LDA run on ZnCrN2 [No. 186] finished: electronic density of states near the Fermi level (within about 0.4 eV) = 0.129 states/eV per atom
HSE06 run on CsRbCaMgSb2 [Pmm2], 1 + 1 superlattice finished: mh* (harmonic average over directions) = 0.764 m₀